Compound; Space group; System; Theory; Remark; Result; measured
SrInGaO₄; Imma, no. 74; -; evGW0@r2SCAN; -; calculated band gap 3.58 eV; -
As2S2Te; I4/mmm; on the lattice of Sb2S2Te; r2SCAN+rVV10; -; calculated band gap 0.00 eV; -
IrCu₅Al; R3m, no. 160; -; HSE06; -; volume 12.8 Å³ per atom; -
Hf₆NiPt; Pm3̄, no. 200; -; r2SCAN; -; density of states within about 0.2 eV of the Fermi level 1.085 states/eV per atom; -
AgAuIn₄; P6̄m2, no. 187; -; HISS; -; calculated band gap 0.00 eV; -
InAl3NAs3; P3m1; -; MS-B86bl; -; formation energy -0.20 eV per atom; -
LaOs₂Zn₂C; P4/mmm, no. 123; -; PBEsol; -; calculated band gap 0.00 eV; -
HfZrTi2Se8; -; sheet, +1% uniaxial strain in its plane, at right angles to a shortest lattice vector; r2SCAN; -; ionization potential 5.67 eV; -
Ga₂In₄AsSb₅; Pmm2, no. 25; -; r2SCAN; -; volume 31.9 Å³ per atom; -
GaBNP; C2/m, no. 12; -; HSE06; doubtful: it includes the strain energy of another functional's geometry; formation energy -0.32 eV per atom; -
Ti3S5Se; P3m1; -; LDA; doubtful: it includes the strain energy of another functional's geometry; formation energy -1.36 eV per atom; -
β-GaS; P6₃/mmc, no. 194; uniaxial strain ε = +1.5% along [112̄0]; r2SCAN0; -; calculated band gap 3.24 eV; unstrained GaS (P63/mmc): band gap = 2.5 eV
InS; Pnnm, no. 58; uniaxial strain ε = +1% along [001]; r2SCAN; -; mean electron effective mass 0.37 electron masses; unstrained InS (orthorhombic, Pnnm): electron mass = 0.4 m_e
K₃Na₂Br₅; I4/mmm, no. 139; -; r2SCAN; -; "density 2.878 g/cm³; mean distance to the nearest neighbour 3.117 Å; lattice constant a 4.526 Å; lattice constant c 31.70 Å; mean distance from the Na site to its 6 nearest neighbours 3.163 Å"; -
Ir₄NiCu; P3m1, no. 156; -; PBEsol+DMFT; -; "largest lasting moment of a d shell in the paramagnet 0.215 μB; largest instantaneous moment of a d shell 1.065 μB; mass enhancement of the quasiparticles 1.175"; -
GaAlAs₂; P3m1, no. 156; using the GaAlP₂ cell parameters; LDA; doubtful; mean electron effective mass 0.14 electron masses; -
HfZr3SiC2; Cmcm; -; MACE-MPA-0 (machine-learned potential); -; formation energy -0.80 eV per atom; -
Na₂ZnSnTe₄; I4̄, no. 82; -; PET-OMat-S (machine-learned potential); -; bulk modulus 20 GPa; -
NbCo2Ge; Fm-3m; -; LDA; -; "density of states within about 0.2 eV of the Fermi level 1.193 states/eV per atom; mean Fermi velocity 1.750 10⁵ m/s; spin polarisation near the Fermi level -55.01 %; largest spin moment on one atom 0.646 μB"; -
Fe5PdNi6; Cmmm; -; vdW-DF2; doubtful: it includes the strain energy of another functional's geometry; formation energy 0.06 eV per atom; -
Pd₂NiIn; P4/mmm, no. 123; -; r2SCAN; -; "density 10.70 g/cm³; mean distance to the nearest neighbour 2.744 Å; lattice constant a 3.992 Å; lattice constant c 3.765 Å; mean distance from the Ni site to its 12 nearest neighbours 2.770 Å"; -
Y2WMoGe2C; Cm; -; MGGAC; doubtful: the average over energy may be far from the value at the Fermi level itself, and can even change the other way; density of states within about 0.2 eV of the Fermi level 0.255 states/eV per atom; -
PdInF₆; P1̄, no. 2; -; SevenNet-0 (machine-learned potential); -; formation energy -1.81 eV per atom; -
Au₂Ni₃B₂; C2/m, no. 12; -; PBEsol; -; formation energy -0.06 eV per atom; -